DFT results

NbSe2I2, neutral Se monovacancy (site 1 of 2) in a sheet, calculated in a cell of 30 atoms
functional: DFT (r2SCAN)
calculated widest gap in the density of states around E_F: 1.382 eV
calculated energy separation between the highest filled and lowest empty states: 1.382 eV

Pt5TiMg4 [P4/mmm, tetragonal]
functional: DFT (r2SCAN)
a-axis length: 2.975 Å
c: 17.56 Å
density ρ: 11.97 g/cm³
mean distance to the closest neighbouring atom: 2.718 Å
shortest interatomic distance: 2.694 Å

ordered In0.5Ga0.5Sb [Pmn2_1, orthorhombic]
functional: PET-MAD-S 1.6 (machine-learned potential)
ΔH_f: -0.22 eV atom⁻¹

TcP3 [Pnma], (010) surface, 6.1 Å film
functional: hybrid DFT (HSE06)
remark: doubtful: it includes the strain energy of another functional's geometry
E_surf: 1.73 J m⁻²